Calculated properties

1. α-TeO2 in P4_12_12, Ce-on-Te substitution: DFT (r2SCAN) (remark: this charge state isn't settled) minimum Ce–O interatomic distance in charge state +3 2.18 angstrom, off-center displacement of Ce (charge state +3) 0.92 angstrom, minimum Ce–O interatomic distance in charge state 0 2.13 angstrom, off-center displacement of Ce (charge state 0) 0.30 angstrom, minimum Ce–O interatomic distance in charge state -1 2.30 angstrom, off-center displacement of Ce (charge state -1) 0.48 angstrom
2. MgZnO2 in Pmc2_1, Ce-on-Zn substitution, ordered alloy: hybrid DFT (HSE06) minimum Ce–O interatomic distance in charge state +2 2.10 angstrom, off-center displacement of Ce (charge state +2) 0.16 angstrom, minimum Ce–O interatomic distance in charge state +1 2.21 angstrom, off-center displacement of Ce (charge state +1) 0.09 angstrom
3. ZrSiO4 in I41/amd, Ce on Zr's site: DD-RSH-CAM (remark: this charge state isn't settled) minimum Ce–O interatomic distance in charge state -1 2.31 angstrom, off-center displacement of Ce (charge state -1) 0.00 angstrom